DFT results

MACE-MPA-0 (machine-learned potential) gives a neutral Sr vacancy defect in PtCoSr₂N (space group P4/mmm) (30-site supercell, all Δμ = 0 relative to the elemental phases) an E_form of 2.8 eV.
PET-OMat-S (machine-learned potential) gives the neutral H interstitial in Co₃ZrSi₂ (space group C2/m) (36-site supercell, all Δμ = 0 relative to the elemental phases) an E_form of 0.0 eV.
DFT-r2SCAN predicts that a neutral La vacancy defect (12-fold site) in Al₄La₃Si₆ (space group P3̄m1) (52-site supercell, all Δμ = 0 relative to the elemental phases) (remark: doubtful) has an E_form of 4.0 eV.
DFT-PBEsol gives a neutral In vacancy defect in InMg₂N (space group R3̄m) (28-site supercell, all Δμ = 0 relative to the elemental phases) an E_form of 0.7 eV.
PET-MAD-S 1.6 (machine-learned potential) gives a neutral W vacancy defect (next to 4 Ta, 1 V and 9 W) in W₄VTa (space group P4/mmm) (24-site supercell, all Δμ = 0 relative to the elemental phases) an E_form of 3.2 eV.
DFT-PBEsol gives a neutral O vacancy defect (site 2 of 3) in Ti₃HfO₈ (space group Immm) (36-site supercell, all Δμ = 0 relative to the elemental phases) (remark: doubtful) an E_form of 4.9 eV.
r2SCAN+SOC gives a neutral Sn interstitial in thallium tin trichloride (space group P1̄) (30-site supercell, all Δμ = 0 relative to the elemental phases) (remark: doubtful: it includes the strain energy of another functional's geometry) an E_form of 1.7 eV.
DFT-PBEsol predicts that a neutral O vacancy defect in OsLaRa₂O₆ (space group Fm3̄m) (30-site supercell, all Δμ = 0 relative to the elemental phases) (remark: not the ground state; doubtful: the cell isn't fully relaxed) has an E_form of 4.8 eV.
DFT-PBEsol predicts that a neutral Ge vacancy defect (site 5 of 5) in Ge₄Si₃ (space group I4̄m2) (in the silicon-rich limit, using a cell of 70 atoms) has an E_form of 2.4 eV.
SevenNet-l3i5+D3(BJ) (machine-learned potential) predicts that a neutral F vacancy defect (5-fold site) in β1-potassium hexafluorouranate(IV) (27-site supercell, all Δμ = 0 relative to the elemental phases) has an E_form of 4.5 eV.
DFT-PBEsol predicts that a neutral Sc vacancy defect in AlIrSc₂ (space group P4/mmm) (32-site supercell, all Δμ = 0 relative to the elemental phases) has an E_form of 2.5 eV.
DFT-HSE06 gives neutral antisite Cu on the Nb sublattice (14-fold site) in CuRu₄Nb₃ (space group I4/mmm) (32-site supercell, all Δμ = 0 relative to the elemental phases) (remark: doubtful: it includes the strain energy of another functional's geometry) an E_form of 1.9 eV.